* ZrPtS4 [P2/m], -1.5% strain applied along the [010] axis: PBE+D3(BJ) longest distance from Pt to its first shell of neighbours 2.445 Å, mean transverse strain 0.461 %